B11 TiAg in P4/nmm, Y-for-Ti substitution, 1/16 substitution by DFT-r2SCAN → density of states within about 0.4 eV of the Fermi level 0.504 states/eV per atom